A neutral Hf vacancy (6-fold site) in Hf3Ge2 (space group P4/mbm) (30-atom cell, Ge-rich) was studied in MACE-MPA-0 (machine-learned potential), where its formation enthalpy equals 1.86 eV. Al_Cu× in Al4CuRh (space group I422) (relative to the pure elements, supercell of 24 atoms) was studied in PBE, where its formation enthalpy equals 0.45 eV. Va_Bi× (site 1 of 3) in BiSbTe3 (space group P1) (relative to the pure elements, supercell of 30 atoms) was studied in PBE+D3(BJ) (remark: doubtful), where its formation enthalpy equals 1.87 eV. Within rev-vdW-DF2, a neutral Se vacancy (site 3 of 4) in W3MoSe8 (space group P-6m2) (36-atom cell, from the pure elements) is found to have a formation enthalpy of 3.06 eV. A neutral S-on-Te antisite in Hf2SSe2Te (space group P3m1) (24-atom cell, from the pure elements) was studied in PBE+D3(BJ), where its formation enthalpy equals -1.24 eV. A neutral C interstitial in Au (space group Fm-3m) (27-atom cell, from the pure elements) was studied in PET-OMat-S (machine-learned potential), where its formation enthalpy equals 3.97 eV. Within PET-OMat-S+D3(BJ) (machine-learned potential), Va_Cu× (site 1 of 2) in BiClCu3O8Se2 francisite (relative to the pure elements, supercell of 30 atoms) is found to have a formation enthalpy of 1.53 eV. Va_Al× in Al3N4Sc (space group Pm-3m) (relative to the pure elements, supercell of 32 atoms) was studied in PBE (remark: doubtful: it includes the strain energy of another functional's geometry), where its formation enthalpy equals 6.63 eV. Va_N× in HfN (space group I4/mmm) (32-atom supercell at -1% equibiaxial strain parallel to (001), Hf-rich growth conditions) was studied in PET-OMat-S (machine-learned potential), where its formation enthalpy equals -0.25 eV. Within PBE+D3(BJ), Sn_i× in Ge3Sn (space group P63mc) (supercell of 32 atoms, under tin-rich conditions) (remark: doubtful: it includes the strain energy of another functional's geometry) is found to have a formation enthalpy of 1.97 eV. Te_i× in Cd6Se5Te (space group R3) (relative to the pure elements, supercell of 24 atoms) was studied in PBEsol, where its formation enthalpy equals 1.95 eV. Within r2SCAN, Va_Fe× in CoFeNi (space group Imm2) (relative to the pure elements, supercell of 27 atoms) (remark: doubtful: it includes the strain energy of another functional's geometry) is found to have a formation enthalpy of 1.23 eV. A neutral Ge vacancy (site 1 of 8) in SiGe (space group Pm) (32-atom cell, Si-rich) was studied in vdW-DF2 (remark: doubtful: it includes the strain energy of another functional's geometry), where its formation enthalpy equals 1.87 eV. Within LDA, a neutral Cu vacancy in TiCu (space group P4/nmm) (under -1.5% of biaxial strain in the (001) plane, 32-atom cell, Cu-rich) is found to have a formation enthalpy of 1.31 eV. O_i× in Mg4O8SiSn (space group F-43m) (relative to the pure elements, supercell of 28 atoms) was studied in MACE-MPA-0+D3(BJ) (machine-learned potential), where its formation enthalpy equals 1.51 eV. A neutral H interstitial in WB4 (space group Immm) (40-atom cell, W-rich) was studied in PBEsol, where its formation enthalpy equals 1.26 eV. Ca_Li× in CaLi2O4Si (space group I-42m) (relative to the pure elements, supercell of 32 atoms) was studied in rSCAN (remark: doubtful: it includes the strain energy of another functional's geometry), where its formation enthalpy equals 3.53 eV. Va_N× (site 6 of 6) in Al2GaN3 (space group Cm) (relative to the pure elements, supercell of 24 atoms) was studied in PET-OMat-S (machine-learned potential), where its formation enthalpy equals 4.22 eV. Within RPBE, Va_N× (site 4 of 4) in InN6Sc5 (space group Cmmm) (relative to the pure elements, supercell of 24 atoms) (remark: doubtful: it includes the strain energy of another functional's geometry) is found to have a formation enthalpy of 1.50 eV. Ga_Lu× in AlB8GaLu2 (space group Amm2) (relative to the pure elements, supercell of 24 atoms) was studied in MACE-MPA-0 (machine-learned potential), where its formation enthalpy equals 4.72 eV. Within PET-OMat-S (machine-learned potential), Va_Te× (site 2 of 4) in Mo3Te8W (space group P-6m2) (relative to the pure elements, supercell of 36 atoms) (remark: doubtful: it includes the strain energy of another functional's geometry) is found to have a formation enthalpy of 2.16 eV. Va_Sn× (site 3 of 3) in Ge4SiSn3 (space group P3m1) (relative to the pure elements, supercell of 32 atoms) was studied in PBE, where its formation enthalpy equals 2.24 eV. H_i× in hausmannite (Mn3O4) (supercell of 28 atoms, under oxygen-rich conditions) was studied in PBEsol, where its formation enthalpy equals 0.90 eV. Within PET-OMAD-S (machine-learned potential), a neutral In-on-Sc antisite (site 2 of 3) in In4GaSc3N8 (space group P3m1) (48-atom cell, from the pure elements) is found to have a formation enthalpy of 3.69 eV.